Computed values

a-InGaZnO4 obtained at a quenching rate of 270 K ps⁻¹, O atom (bonded to 1 In and 3 Zn at 1.93 to 2.16 Å), quenched structure 1, no defects by LAK on r2SCAN geometries (remark: such values missed their lab check; a learned potential made the glass) → quadrupole coupling C_Q of ¹⁷O -0.98 MHz